r2SCAN meta-GGA predicts that Li2O (space group Fm-3m) has a density of 2.08 g/cc, an energy relative to competing phases of -734 meV per atom and an E_coh per atom of 3.98 eV/atom. Measurements on it find a density of 2.013 g/cm³ (CaF2 type) and a cohesive energy of 4.0355 eV per atom (cubic, 0 K).

r2SCAN+rVV10 predicts that Hg6GeSe (space group P3m1) has a density of 10.63 g/cc, an energy relative to competing phases of 88 meV per atom, an E_coh per atom of 1.38 eV/atom and a Fermi-level density of states of 0.21 per eV per atom.

r2SCAN meta-GGA gives LiSn(CN2)N (space group R3m) a heat of formation of -0.2 eV/atom.

r2SCAN meta-GGA predicts that Mo2CoB4 (space group Immm) has a magnetization M of 0.0 μ_B/atom.

a learned potential, quasi-harmonic to first order, on a structure that the potential relaxed and DFT didn't predicts that PrAlO3 (space group R-3c) has a thermal expansion coefficient along the c axis at room temperature from a machine-learned potential of 12.2 ppm/°C.

r2SCAN meta-GGA gives InSbSe3 (space group R3m) a density of 5.74 g/cc, an energy relative to competing phases of 21 meV per atom and an E_coh per atom of 2.98 eV/atom. Measurements on InSbSe3 (α, orthorhombic) find a density of 6.11 g/cm³ (calculated from lattice parameters).

r2SCAN+D4 predicts that Hg4As2ICl (space group Pmma) has a conduction-band effective mass of 0.13 m_e.

r2SCAN, for one domain at 0 K predicts that K2MoO3F2 (space group Pna2_1) has an absolute c-axis piezoelectric strain coefficient d33 of 15.5 pC/N.